Crystal	Symmetry	Functional	Deformation potential constant E1 for electrons [eV]
ZrSnSe4	Imm2	strained cells' levels (r2SCAN, without spin-orbit coupling)	2.9